{"compound": "ZnInGaTeS3", "space_group": "P1", "method": "r2SCAN+rVV10 and r2SCAN", "remark": "signs depend on the cell's orientation", "piezoelectric strain coefficient (d11) [pC/N]": 1.7, "piezoelectric strain coefficient (d12) [pC/N]": -0.6, "piezoelectric strain coefficient (d13) [pC/N]": -0.1, "piezoelectric strain coefficient (d14) [pC/N]": -4.2, "piezoelectric strain coefficient (d15) [pC/N]": 1.4, "piezoelectric strain coefficient (d16) [pC/N]": 0.1}